Simulation summary

With r2SCAN+rVV10, we obtain for the reaction NH3(g) → NH2* + H* (dissociative adsorption) at the two atoms of one dimer (bare C and bare C) on otherwise H-covered diamond(001)-2×1 (surface supercell of 1.01 nm²) a product-state bond length of the newly formed N–C bond of 1.46 Å and a product-state bond length of the newly formed H–C bond of 1.09 Å.